Simulation summary

Crystal, Symmetry, Method, Conduction-band effective mass [m₀]
Zn8SeS3Te4, C2, GGA-PBEsol, 0.11